Li<sub>3</sub>CoH<sub>6</sub> (R-3, rhombohedral), no spin by r2SCAN meta-GGA -> density 1.89 g/cm³, cohesive energy 2.72 eV/atom
Li<sub>5</sub>CuO<sub>4</sub> (P-1, triclinic) by r2SCAN meta-GGA -> density 3.11 g/cm³, energy above competing phases 24 meV/atom, cohesive energy 4.02 eV/atom